Calculated properties

Formula	Symmetry	Functional	Remark	Result
Cd₆S₅Se	#189	DFT-LDA	doubtful	hole mass (harmonic mean over directions) 0.424 m_e
AsKNa₂	#225	DFT (PBEsol)	-	hole mass (harmonic mean over directions) 0.186 m_e; shear modulus (Hill average) 14.19 GPa; Young's modulus (Hill average) 35.29 GPa; elastic constant C11 37.60 GPa; elastic constant C12 15.57 GPa